| crystal | symmetry | method | net spin moment [μB per atom] |
|---|---|---|---|
| AgZrNS | Pmmn, no. 59 | r2SCAN | 0.00 |